Calculated properties

* Li6Mg2CdSi3Te12 [I-4]: HSE06 calculated bandgap energy 2.52 eV
* Pr2O2S [P-3m1]: the free ion's multiplets free-ion μ_eff of the f ion at 300 K 3.6 Bohr magnetons
* Ga4Zr3O12 (gallium zirconium oxide) [C2/m]: r²SCAN calculated bandgap energy 3.79 eV
* NF3 [R-3]: the Bethe-Salpeter equation for an X-ray absorption spectrum (on r2SCAN's bands) BSE absorption cross-section at the first F K-edge peak 4.81 Mb
* (11-22) Sc4Zr2Si3B3Se3 surface [P-62m]: r²SCAN surface energy 1.34 J m-2
* La2AlO4 [I4/mmm], (102) surface: r²SCAN surface energy 1.16 J m-2
* ScRu3C (scandium ruthenium carbide) [Pm-3m]: r²SCAN incompressibility 253 GPa
* ZnNi2O3 (zinc nickel oxide) [P-3m1], (10-12) facet: r²SCAN ionisation energy 4.80 eV
* Na2As (sodium arsenide) [P-62m]: r²SCAN transparency bandwidth above the lowest plasmon energy 0.48 eV, hyperbolic bandwidth 2.52 eV, chroma C* 2, CIE 1976 lightness (L*) 74, a* value -1, yellowness (b*) 2
* Hf3Ti5N10 (hafnium titanium nitride) [C2/m]: r²SCAN incompressibility 257 GPa
* ZrNbC2 (zirconium niobium carbide) [P4/nmm], spin-orbit: if heavy: linear response in r2SCAN λ_ep 1.15
* YMg7Al13C14 (yttrium magnesium aluminum carbide) [P1]: r2SCANh V/N 11.7 Å^3/atom
* Cd2SnGeP4 [I-4]: r2SCANh static relative permittivity 12.4
* rucklidgeite (PbBi2Te4): r2SCAN+rVV10 static relative permittivity 88.0
* Ag2ZnSnS4 [Pc]: r²SCAN calculated bandgap energy 1.09 eV
* FeTi2NbO8 (iron titanium niobium oxide) [C2/m]: r2SCAN+U ΔE_f -2.86 eV per atom
* BeSiP2 [Pmc2_1]: r²SCAN ΔE_f -0.43 eV per atom
* Mn-Ag compound MnAg2 [P4/nmm]: r2SCAN+DMFT at 600 K with a fixed double counting, paramagnetic, with an assumed rate for phonons ρ_DMFT(600 K) 70 uOhm cm, Seebeck coefficient S at T = 600 K from dynamical mean-field theory 11 uV/K
* HfTa3Fe5Sb4 [R3m]: r²SCAN ΔE_f -0.11 eV per atom
* Ba3MgCd5As6 (barium magnesium cadmium arsenide) [I-4m2]: HSEsol calculated bandgap energy 0.42 eV
* CuAu-type AgInS2, temperature: 300: Boltzmann equation in r2SCAN+rVV10 BTE-calculated mean phonon thermal conductivity κ_ph at 300 K using the r²SCAN functional 1.14 W/(m·K), lattice thermal conductivity along the least conductive direction at 300 K (BTE, r2SCAN) 0.64 W/(m·K), κ_L,max/κ_L,min at 300 K (r2SCAN, BTE) 2.17, average frequency-normalised phonon linewidth at 300 K (Boltzmann transport, r2SCAN) 5.18 %, ratio of coherence conductivity κ_c to total lattice thermal conductivity κ_L at 300 K (BTE with the r2SCAN functional) 8.31 %
* Zn2InPN4 [Pmn2_1]: HSE06 calculated bandgap energy 2.81 eV
* Zn2GeSe4 [I-42m], temperature: 900, bands: hse06, carriers: electrons, doping: 19: r2SCAN's bands fitted to HSE06's (with spin-orbit coupling) E_g used (HSE06+SOC) 2.41 eV
* Be3WN4 (beryllium tungsten nitride) [Pmn2_1]: HSE06 ΔE_f -0.85 eV per atom
* (001) BeSiAsP surface [Pmm2]: r²SCAN surface energy 1.13 J m-2
* BiOF [Pbcm]: r²SCAN crystal density 9.15 g/cm3, E_hull (compound itself excluded from the hull) -26 meV/atom, cohesive energy 3.92 eV per atom [experiment: BiOF (zavaritskite, P4/nmm): density 9 g/cm³ (measured specific gravity)]
* Ta8MoGa2Sn [C2/c], (201) surface: r²SCAN work function Φ 4.00 eV
* (100) orthorhombic ZnSb surface: r²SCAN surface energy 0.42 J m-2
* Ti2SnO6 (titanium tin oxide) [P-31m]: r²SCAN BTE-calculated LTC along the a axis at 300 K using r2SCAN 8.29 W/(m·K), lattice thermal cond. κ_latt ∥ b (T = 300 K, r2SCAN, Boltzmann eq.) 8.29 W/(m·K), c-axis phonon thermal conductivity κ_ph at T = 300 K (Boltzmann transport equation, r²SCAN meta-GGA) 7.93 W/(m·K), phonon mean-free-path at a normalised accumulated thermal conductivity of 0.5 at 300 K (Peierls–Boltzmann equation, r²SCAN) 74.2 nm, isotope-pure κ_ph at T = 300 K, averaged over directions (BTE, r2SCAN) 8.23 W/(m·K), 4ph scattering rate Γ_4ph normalised by the total rate for heat-carrying modes at 300 K (BTE with r2SCAN force constants) 12.3 %
* Sr2CaWO6 (strontium calcium tungsten oxide) [P2_1/c], (010) facet: r²SCAN (remark: perhaps lowered by a distortion) surface energy 1.12 J m-2
* Chevrel phase CaMo6S8: anisotropic Eliashberg theory in r2SCAN T_c (anisotropic Eliashberg, r2SCAN) 23.6 K [experiment: superconducting temperature 8 K (Chevrel phase)]
* Rb2Ni2Cr3O12 (rubidium nickel chromium oxide) [P2_13], temperature: 300: Boltzmann equation in r2SCAN+U mode-averaged phonon linewidth normalized by frequency at 300 K in r2SCAN with a Hubbard U correction 7.6 %, r2SCAN+U coherence fraction κ_C/(κ_P + κ_C) at 300 K 67 %